First-principles data

crystal	space group	system	functional	remark	result
MgCdZnO3	#12	neutral cadmium-on-magnesium antisite (CdMg), 36-atom cell	HSE06	-	calculated widest gap in the density of states around EF 2.167 eV; calculated E_LUMO − E_HOMO 2.167 eV
Cs2LiIrBr6 (11-20) surface	#164	7.4 Å film	TASK	-	CBM depth below vacuum 2.80 eV
SrMg2Y (110) surface	#123	13.9 Å film	LDA	doubtful: it includes the strain energy of another functional's geometry	surface energy σ 0.78 J m-2
Cs2Pt3S4	#69	neutral sulfur vacancy (VS), 36-atom cell, from the pure elements	r2SCAN+SOC	doubtful: it includes the strain energy of another functional's geometry	formation energy 2.57 eV
La2MnRh3Sb4	#115	neutral antimony vacancy (VSb) (site 3 of 3), 30-atom cell	PBEsol	-	average nearest-neighbor outward relaxation at the defect site -0.749 Å; maximum host-atom displacement Δr_max 1.534 Å
Cs2Rh2NiS4	Fmmm	(110) surface, 5.1 Å film	LDA	doubtful: it includes the strain energy of another functional's geometry	surface energy σ 0.99 J m-2
ordered Hf0.5Ti0.5S2	#11	neutral sulfur interstitial (S_i), 36-atom cell, from the pure elements	HSE06+D3(BJ)	doubtful: it includes the strain energy of another functional's geometry	formation energy 0.65 eV
Mg4Co (001) surface	#15	11.7 Å film	rMS-RPBEl	doubtful	work function 3.22 eV
K4HClBr2	P2/m	O substituting for Cl, 1 in 4	HISS	doubtful	calculated widest gap in the density of states around EF 3.356 eV
ReB2-type WB2	P63/mmc	-	AM05	-	near-Fermi-level density of states (DOS, window half-width ≈ 0.4 eV) 0.143 states/eV per atom
Co4ZnGa3 (11-20) surface	#166	8.0 Å film	PBEsol	-	near-Fermi-level density of states (DOS, window half-width ≈ 0.2 eV) 1.089 states/eV per atom
ZrPd2In	-	(110)-oriented film, about 9 Å thick	HSE06	-	near-Fermi-level density of states (DOS, window half-width ≈ 0.2 eV) 0.479 states/eV per atom
EuCo2Si2	#139	-	SevenNet-l3i5 (machine-learned potential)	-	volume 15.5 Å^3/atom
RhGaSb	F-43m	neutral Sb vacancy, 24-atom cell	PBEsol	-	near-Fermi-level density of states (DOS, window half-width ≈ 0.4 eV) 0.492 states/eV per atom
Ba2NiF6	-	(0001)-oriented film, about 9 Å thick (on the ordered crystal's own axes)	r2SCAN	-	maximum local spin moment 1.730 μ_B
CdSb2	#164	-	PBEsol	-	bulk modulus B0 51 GPa